Computed values

Within DFT (r2SCAN), polar Pca2₁ ZrO2 containing Ba on 3.12% of cation sites together with compensating O-site vacancies on 1.56% of O sites ((001) film at +1% biaxial strain, one quasi-random Zr31BaO63 cell, single domain, axis 1 the long one and 3 along the polarization as counted from fluorite) (remark: not checked against measurements) is found to have an elastic stiffness coefficient c11 (Voigt notation) of 273 GPa, an elastic stiffness coefficient c22 (Voigt notation) of 339 GPa, an elastic stiffness coefficient c33 (Voigt notation) of 342 GPa, an elastic stiffness coefficient c23 (Voigt notation) of 107 GPa, an elastic stiffness coefficient c13 (Voigt notation) of 77 GPa and an elastic stiffness coefficient c12 (Voigt notation) of 90 GPa. (Zn, Ti)-codoped w-Al0.67Sc0.33N with Zn on 4.17% and Ti on 4.17% of cation sites (stress-free, one quasi-random Al28Sc16Ti2Zn2N48 cell, single domain) was studied in r2SCAN+rVV10 (remark: not checked against measurements), where its elastic stiffness coefficient c11 (Voigt notation) equals 301 GPa, its elastic stiffness coefficient c12 (Voigt notation) equals 151 GPa, its elastic stiffness coefficient c13 (Voigt notation) equals 135 GPa, its elastic stiffness coefficient c33 (Voigt notation) equals 193 GPa and its elastic stiffness coefficient c44 (Voigt notation) equals 98 GPa.